Simulation summary

crystal	space group	case	theory	remark	result
a shorted capacitor of wurtzite Al0.67Sc0.33N (0001) between W(110) electrodes	-	8 cation planes thick, ordered alloy with zigzag chains of the rarer cation, bcc W strained to fit the film, abrupt single-domain model, with 1/3 N removed for each outermost cation at its top interface	PBEsol with a finer k-mesh on r2SCAN+rVV10 geometries	not checked against measurements	[E(P↑) − E(P↓)]/A 0.49 J m-2
reaction Ti(C6H6)2* → Ti(cyclo[CCHCHCHCHCH])(C6H6)* + H* on Si-terminated C54-TiSi2(111) precovered with 1.7 C6H6 per nm²	-	1.82 nm² surface supercell	harmonic transition-state theory on rev-vdW-DF2	this method missed its lab check on clean surfaces' barriers; the barrier may be too low, as DFT didn't follow the whole path; may be too fast, as any rise to the separated fragments isn't counted	log10(k_f/s⁻¹) at 200 °C 6.9; log10(k_f/s⁻¹) at 300 °C 7.8; log10(k_f/s⁻¹) at 400 °C 8.5
PdSi(1 0 0) slab	Pnma	MnP-type structure (b < a < c), 16.7 Å slab relaxed in a 1×1 cell, corrugated cut with 0.03 Å interlocking, Pd-terminated on both sides, Pd atom 2.04 Å below the outermost atom	r2SCAN	-	out-of-plane displacement Δz from the bulk site (positive outward) -0.12 Å; in-plane displacement from the bulk position 0.06 Å; Bader charge -0.62 e; closest Pd-Si contact 2.487 Å
the reaction Rh(C2H4)2(acac)* → Rh(C2H4)2* + acac* on Rh(211) precovered with 7.9 NH per nm²	-	1.78 nm² cell, acac: acetylacetonate	RPBE//rev-vdW-DF2	it binds differently on the clean surface	change in apparent activation energy relative to the clean surface, both measured from the gas phase 2.37 eV
Ru	P63/mmc	Al-F pair (Al on Ru's site and F off-centre on a vacant Ru site), 96-site supercell	r2SCAN	not checked against measurements; may include binding to the vacancy beside F; the interaction reaches far, so further shells and periodic images may matter; only an order of magnitude, with no vibrational entropy	equilibrium log₁₀[c_pair/(c_1 c_2)] in dilute solution at 100 °C (c_1 and c_2 for unpaired atoms, all concentrations per host atom) 10.8; equilibrium log₁₀[c_pair/(c_1 c_2)] in dilute solution at 400 °C (c_1 and c_2 for unpaired atoms, all concentrations per host atom) 6.3
4H-SiC	-	vanadium atom occupying a Si lattice site next to a Ga atom occupying a Si lattice site, Si(h) and Si(k) sites, total magnetization 1 μ_B (q = -1) and 2 μ_B (q = -2)	HSE06	the pair isn't bound at some charges	(2−/−) thermodynamic transition level above the valence band edge 2.57 eV; (2−/−) thermodynamic transition level below the conduction band edge 0.57 eV
α-cristobalite SiO2(101) slab with 4.9 single Si–OH groups per square nanometer of surface	-	reaction O-Ga(NMe2)2* + H2O → O-Ga(NMe2)(OH)* + HNMe2 (co-reactant's ligand exchange; following O-H* + Ga(NMe2)3 → O-Ga(NMe2)2* + HNMe2; the grafted Ga is bonded to one O and one OH of the surface), 1.63 nm² surface cell	rev-vdW-DF2//r2SCAN+rVV10	not checked against measurements	reactant E_ad (negative for exothermic adsorption) -0.89 eV; E_rxn (non-interacting reactants to non-interacting products) -0.12 eV; energy of reaction ΔE_r at the most favourable site studied (reactants and products both separated) -0.19 eV; energy change on going from infinitely separated reactants to surface-bound products, before any desorb -1.28 eV; desorption energy E_des of the gaseous product 1.16 eV
Nb	Im-3m	diffusion of interstitial Cl, at the top of the highest barrier on the 3D diffusion pathway, 8 Nb neighboring Cl	r2SCAN	rough, from a coarse k-mesh	relaxation volume ΔV_rel 22.6 Å3
TiO2 (anatase, 16 f.u.) with Sb on 1 of the Ti sites and N on 1 of the O sites	-	lowest-energy configuration found, zero stress, space group Pm, axes of the ideal anatase cell with a ≤ b	LDA	not checked against measurements	unit cell parameter a 3.749 Å; unit-cell dimension b 3.758 Å; c-axis length 9.541 Å; V/f.u. 33.61 Å3
ordered In0.25Al0.75As	P-43m	Na atom occupying an Al lattice site (Na_{Al}), ordered compound, μ_i set to the pure elements	rev-vdW-DF2 with HSE06 band edges	not checked against measurements	formation energy (E_F = E_g/2) 2.10 eV; most stable charge state with the Fermi level at midgap -2 e
bare Co(0001)	-	Cl atom (in BCl2; bonded to B, and to Co of the surface; one of 2 alike) of the adsorbed product of the step BCl3 → BCl2* + Cl*, coverage 1.19 per nm²	RPBE ΔSCF on r2SCAN+rVV10 geometries	its lab check passed, but had no case like this; the product may have lower forms	BE(Cl 2p3/2) relative to the Fermi edge with single-line experimental calibration 199.13 eV
GaP	F-43m	O on P's site at the Ga core of the Lomer edge dislocation, Burgers vector 1/2⟨110⟩, line along ⟨110⟩, glide plane (001), core structure: 5/7 ring, one defect per 15.4 Å of line	r2SCAN	the crystal between the cell's cores is strongly sheared	nearest-neighbor distance of O in bulk, q = +1 2.02 Å; Löwdin partial charge of O in the bulk for the +1 charge state -0.67 e
monoclinic ZrO2	P21/c	As atom occupying an O lattice site (As_{O}), O site with 3 Zr ligands, mean bond length 2.09 Å, net spin moment 0 μB when the charge is +1 and 1 μB when it is 0, metastable geometry at charge +1	HISS	it has rearranged away from the named sites; one charge is never the lowest (negative U); this method missed its lab check	(0/+) thermodynamic transition level above the valence band edge 4.33 eV; (0/+) thermodynamic transition level below the conduction band edge 1.81 eV
bare β-Ga2O3 (010) surface	-	C atom (in C2H6Al; bonded to 3 H and Al, and to Ga of the surface) of reacted AlMe3 (split into C2H6Al (on Ga and O) and CH3 (on Ga)), areal coverage of 0.73 per square nanometer	PBEsol ΔSCF on r2SCAN+rVV10 geometries	its lab check passed, but had no case like this; the surface is metastable, as it has a lower form; other products may be lower	C 1s binding energy (referenced to the vacuum level of the adsorbate-free surface, calibrated to one measured line) 290.69 eV
reaction ZrCpCl3* + H* → ZrCpCl2* + HCl* on Si-terminated ZrSi2(021) (axes c < a < b)	-	-	optB88-vdW//rev-vdW-DF2	the same calculation in rev-vdW-DF2 missed its lab check; the barrier may be too low, as DFT didn't follow the whole path	transition-state energy relative to the separately adsorbed reactants 1.92 eV
amorphous In-Ga-Zn-O (In:Ga:Zn = 2:1:2)	-	Zn atom (neighbours O at 1.92, 1.96, 1.98 and 2.04 Å; nearest metal Ga at 3.25 Å; 3.1 Å from the defect) at interstitial H (charge +1; as a hydroxyl; nearest metals Zn at 2.4 Å, In at 2.7 Å, In at 2.7 Å, In at 2.8 Å and Zn at 2.9 Å)	LAK ΔSCF on r2SCAN geometries	not checked against measurements; a learned potential made the glass; without the cell's charged background, about 0.2 eV higher per unit of positive charge	E_B(Zn 2p) − ⟨E_B(Zn 2p, defect-free film)⟩ -0.74 eV
interstitial O at the interfaces of SiO2 with both polar surfaces of 4H-SiC	-	4.9 Å deep on the 4H-SiC side of interface 2, C-face 4H-SiC(000-1)/SiO2, 1 C + 2 Si bonds at q = +2, 3 Si bonds at q = -2	r2SCAN	one site in one model; one charge is only metastable; the same calculation in HSE06 missed its lab check	(+2/+1) charge transition level above the VBM of 4H-SiC -0.45 eV; (+1/0) charge transition level above the VBM of 4H-SiC -0.19 eV; (0/-1) charge transition level above the VBM of 4H-SiC 2.92 eV
pristine tungsten (110) substrate	-	surface W atom (bonded to 10 W, and to Sn of the adsorbate; level with the adsorbate-free surface's top heavy atom; one of 2 alike) beside reacted SnCl4 (split into Sn (on W) and 4 × Cl (on W)), areal coverage of 0.88 per square nanometer	r2SCAN ΔSCF on r2SCAN+rVV10 geometries	its lab check passed, but had no case like this; other products may be lower	BE(W 4f7/2) relative to the Fermi edge with single-line experimental calibration 31.02 eV; ΔBE(W 4f7/2) vs. the substrate peak -0.37 eV; W 4f7/2 core-level shift excluding final-state screening, relative to the same line of the substrate -0.30 eV; ΔBE_final(W 4f7/2) vs. substrate peak -0.07 eV
reaction MoH2Cp2* → MoHCp2* + H* on Mo(110) precovered with 10.3 CO per nm²	-	1.75 nm² surface supercell	RPBE//rev-vdW-DF2	-	change in apparent activation energy relative to the clean surface, both measured from the gas phase 5.13 eV
clean rutile GeO2(110)	-	ordered monolayer of the alcohol C4H10O (R-OH → RO* + H*, R = butyl, H* on a surface anion), packing density 3.74 molecules/nm², 2 per supercell	optB88-vdW on rev-vdW-DF2 geometries	this kind of calculation missed its lab check; sensitive to the slab's thickness; such changes were mostly too negative; protons moved, so the layer isn't quite the equation's product	work function change upon coating (vacuum level shift, no band bending) -2.29 eV
a-In-Ga-O (cation ratio In:Ga = 3:1)	-	In atom (bonded to 6 O at 2.13 to 2.33 Å), sample 7, generated by quenching, no defect introduced	r2SCAN	such values missed their lab check, which had only other elements; a learned potential made the glass; the sign means little, as η is near 1	C_Q(¹¹⁵In) 206 MHz; asymmetry parameter of the nuclear quadrupole interaction 0.91
phosphosilicate glass with one P to eight Si (modelled as Si32P4O74)	-	reaction P-O + H2S → P-SH + H-O of one molecule with one P-O bond, at one 1.58 Å bond picked for a low transition state, with the attacked P bonded to 4 O, and the leaving O to 1 P and 1 Si at an angle of 143° to the bond	PBE0-D3(BJ) on r2SCAN+rVV10 geometries	the same calculation in r2SCAN+rVV10 missed its lab check on reaction energies; the glass is a bond-switching model	E(product) − E(empty glass) − E(free molecule) -0.12 eV
ferroelectric orthorhombic HfO2	-	N atom occupying an O lattice site next to an Al atom occupying a Hf lattice site (N_{O}–Al_{Hf}), charge state +1, 3-fold coordinated O site, C1 symmetry	PBEsol at r2SCAN's lattice	-	N–O bond length at the defect 1.410 Å; interatomic distance d_Al–O from the defect Al, averaged over 2 adjacent O atoms 1.848 Å
a single Hf adatom on bare RuAl(110)	-	-	r2SCAN+rVV10	this method missed its lab check on barriers; the slab's magnetism may be an artefact	adatom migration barrier for hopping in the most favourable direction 1.395 eV
reaction Al(CH3CH(CH2)CH3)3Cl* + ZrCp2Cl* → Zr(CH3CH(CH2)CH3)Cp2Cl* + Al(CH3CH(CH2)CH3)2Cl* on Al-terminated D023-ZrAl3(110)	-	-	optB88-vdW//rev-vdW-DF2	this method puts whole depositions too far uphill	ΔE_rxn (species adsorbed separately) 0.33 eV
LiF (100) surface	-	ligand transfer F* + BBr3 → Br* + BFBr2, which hands Br to a top Li atom (originally bonded to 5 F), surface unit cell of 1.18 nm²	RPBE//r2SCAN+rVV10	r2SCAN+rVV10 missed its lab check on barriers; a lower path may exist; a more strongly bound state lies off this path; the saddle may be that of another motion	overall activation energy with desorption included, taken as the largest climb from any state to a later one 0.52 eV
chlorinated rutile TiO2(110), with 2.6 terminal Cl and 2.6 bridging Cl per nm²	-	C atom (bonded to 3 H and C) of intact adsorbed EtSH, areal coverage of 0.87 per square nanometer	r2SCAN+rVV10	-	carbon–hydrogen bond length 1.09 Å; C-C bond distance 1.52 Å; z coordinate relative to the highest non-hydrogen atom of the slab without adsorbate 1.9 Å
Ti5Si3	P63/mcm	Mn5Si3-type phase, under pure shear stress on (01-10) along [0001]	r2SCAN	-	Ti-Si bond length (most elongated bond of this type) under a shear strain of 0% 2.627 Å; Ti-Si bond length (most elongated bond of this type) under a shear strain of 1.4% 2.641 Å; Ti-Si bond length (most elongated bond of this type) under a shear strain of 3.5% 2.664 Å; Ti-Si bond length (most elongated bond of this type) under a shear strain of 7% 2.707 Å; Ti-Si bond length (most elongated bond of this type) under a shear strain of 10.5% 2.758 Å; Ti-Si bond length (most elongated bond of this type) under a shear strain of 14% 2.817 Å
β-Si3N4(0001) slab with 6.0 NH2 and 6.0 NH surface sites per nm²	-	reaction N-H* + N-InMe2* → (N)2InMe* + CH4 (later ligand exchange; following N-H* + InMe3 → N-InMe2* + CH4; the grafted In is bonded to one N and two NH2 of the surface), 1.50 nm² surface cell	HSE06-D3(BJ)//r2SCAN+rVV10	-	vacuum-aligned lowest empty level of the slab after reaction and purge of any gaseous product -0.87 eV
H2O adsorbed on Si-terminated PtSi(011) (axes b < a < c) precovered with 15.8 Si per nm²	-	1.58 nm² surface supercell	rev-vdW-DF2	the surface itself rearranges; the search may have missed a lower arrangement of the layer	nearest surface Si distance from adsorbate O 2.05 Å; maximum O-H bond length within the adsorbate 1.00 Å
amorphous InGaZnO4 with a surface OH density of 6.9 nm⁻²	-	band of the twist of SiH2 bonded to two O (one mode per cell) at the reacting site after the step O-SiH3* + H2O → O-SiH2(OH)* + H2 (earlier: SiH3(NiPr2) binds at O-H and loses NiPr2 as HNiPr2), 1.2 nm² supercell	PBEsol	not checked against measurements; one small patch, and a learned potential made the glass; the product may have lower forms	infrared band strength per cell for out-of-plane polarisation 12 km/mol
perovskite BaZrO3 with 2 Nd for Ba and 1 Ba vacancy in 8 formula units	-	lowest arrangement found, stress-free, space group Pmm2, pseudocubic axes a ≤ b ≤ c	r2SCAN+rVV10	not checked against measurements; includes local shifts around the defects	mean polar off-centring of zirconium along the a axis 0.066 Å; average b-axis polar displacement of zirconium atoms 0.000 Å; mean Zr polar displacement ⟨u_c⟩ 0.000 Å